Crystal & Space group & Method & Remark & Formation energy [eV per atom] \\
\hline
FeCS$_{3}$ & R-3c, #167 & r2SCAN & doubtful: it includes the strain energy of another functional's geometry & 0.06 \\